Computed values

Within DFT-r2SCAN, Y on Ga's site in InGaZnO4 [P2/m] (Ga and Zn ordered in rows, charge 0, atom: Ga with 5 O at 1.86 to 2.20 Å, 4.6 Å from the defect) is found to have a ground-state Bader charge of Ga of 1.93 e and a Δq_Bader(Ga) relative to the pristine bulk of 0.00 e.

A N interstitial in alpha-gallium mononitride (q = +3) was studied in DFT-r2SCAN, where its net atomic charge from Bader analysis for one Ga atom 3.2 Å from the center of the defect equals 1.61 e, its net atomic charge from Bader analysis for one Ga atom 3.3 Å from the center of the defect equals 1.64 e and its average Bader charge of 3 N atoms 3.3 Å from the defect center equals -1.60 e.